DFT results

compound & system & method & Ge-Ge distance at the transition state (a bond that the reaction forms) [Å] & H-Ge distance at the transition state (a bond that the reaction forms) [Å] & Ge-H distance at the transition state (a bond that the reaction breaks) [Å] & lower bound on the transition state's imaginary frequency [cm-1] \\
\hline
otherwise H-covered Ge(001)-2×1 & reaction Ge2H6(g) → Ge2H5* + H* (dissociative adsorption) at the two atoms of one dimer (bare Ge and bare Ge), 2.56 nm² cell & r2SCAN+rVV10 & 2.99 & 1.67 & 1.83 & 190 \\